crystal & case & method & remark & I-H distance in the transition state (breaking bond) [Å] & magnitude of the transition state's imaginary frequency (rigid slab) [cm-1] & net Bader charge on the adsorbate in the transition state [e] & zero-point correction to the forward barrier [eV] \\
\hline
reaction HI* → H* + I* on Ir(111) precovered with 2.5 Me-amd per nm² & 1.61 nm² cell, Me-amd: N,N'-dimethylacetamidinate & rev-vdW-DF2 & the saddle is mainly another motion than the bond's breaking & 1.63 & 209 & 0.03 & 0.00 \\